Calculated properties

substitutional N at the O site in low-density amorphous InGaZnO$_4$ (ρ = 5.53 g/cm³), at an O site originally bonded to Ga at 1.81 Å, Ga at 1.90 Å, In at 2.14 Å by r2SCAN meta-GGA (remark: a learned potential made the glass; not checked against measurements, and a related check on crystals missed; one site in one model) → V_O filling energy per ½N$_2$ (charge 0 vacant, -1 occupied, ε$_F$ at the CBM, negative if energy is released) 0.71 eV, V_O filling energy per ½N$_2$ (charge +2 vacant, -1 occupied, ε$_F$ at the CBM, negative if energy is released) 1.41 eV